We ran rVV10 on OsIrS₄ (P2/m) (at a pressure of 1.5 GPa) and found that its density of states within about 0.2 eV of the Fermi level is 0.887 states/eV per atom.

We ran MS2 on InBPAs (R3m) and found that its density of states within about 0.2 eV of the Fermi level is 0.201 states/eV per atom and its mean Fermi velocity is 3.990 10⁵ m/s.

We ran PBE+D3(BJ) on CuSbF2Br2 (P4mm) and found that its energy of formation is -1.21 eV/atom.

We ran DFT-PBE on Ti₃MoSi₄ (Pm) (uniaxially strained by +3% along [010]) and found that its lattice constant a is 4.947 Å, its lattice constant b is 3.777 Å, its lattice constant c is 6.343 Å, its density is 4.930 g/cm³, its mean distance to the nearest neighbour is 2.491 Å and its shortest distance from Mo to its first shell of neighbours is 2.544 Å.

We ran DFT-r2SCAN on MnGeVO₄ (I2₁2₁2₁) and found that its net moment is 0.00 μB/atom.

We ran LDA (VWN) on Sn₂HfZrO₆ (P4/mmm) and found that its calculated band gap is 1.72 eV.

When zinc-blende AlP (F-43m) is calculated with PBE0, the calculated band gap is 3.09 eV. Experimentally, AlP (F-43m) has a band gap of 2.43 eV (zincblende, 300 K, indirect).

When In₂Ga₃PAs₄ (R3m) (at a pressure of 6 GPa) is calculated with DFT-PBEsol, the lattice constant a is 3.988 Å, the lattice constant c is 49.03 Å, the density is 5.678 g/cm³, the mean distance to the nearest neighbour is 2.397 Å, the shortest distance from Ga to its first shell of neighbours is 2.299 Å and the longest distance from Ga to its first shell of neighbours is 2.423 Å.

When TiO2-II (Pbcn) (-1% biaxial strain in the (010) plane) is calculated with DFT-PBEsol, the energy relative to the unstrained cell is 2.489 meV/atom and the mean in-plane stress, positive in tension is -3.617 GPa.

When CdHgSSe (R3m) (-2% (0001) biaxial strain) is calculated with DFT-PBEsol, the energy relative to the unstrained cell is 6.489 meV/atom and the mean in-plane stress, positive in tension is -1.866 GPa.

We ran DFT-PBEsol on a freestanding sheet of silicon ditelluride and found that its mean distance to the nearest neighbour is 2.701 Å, its height between the outermost atoms is 3.236 Å, its lattice constant a is 3.746 Å and its mean distance from the Si site to its 6 nearest neighbours is 2.701 Å.

When nickel diantimonide (Pnnm) is calculated with DFT-r2SCAN, the density of states within about 0.2 eV of the Fermi level is 0.386 states/eV per atom.

We ran rSCAN on carbon (R3̄) and found that its calculated smallest direct gap is 4.923 eV. Experiment gives C (diamond, Fd-3m) a smallest direct gap of 7.02 eV (single crystal, 295 K, reflectance).

When monoclinic tungstia (P2₁/c) (shear strain of +3.6% between the [010] and [100] directions) is calculated with PET-OMAD-S (machine-learned potential) (remark: doubtful: the cells may differ in a second way, such as a distortion that only some of them made, so their differences needn't come from the stated change), the energy relative to the unstrained cell is 5.295 meV/atom and the shear stress is 2.008 GPa.

We ran DFT-PBE on Cr5FeAs3 (Imm2) and found that its largest spin moment on one atom is 2.570 μB.

When pyrite-type CdS2 (Pa-3) is calculated with DFT-PBEsol, the lowest optical phonon at the zone centre (negative if imaginary) is 52.01 cm⁻¹, the mean electronic relative permittivity is 8.044, the long-wavelength refractive index (mean over directions) is 2.836 and the birefringence (extraordinary less ordinary index) is 0.000.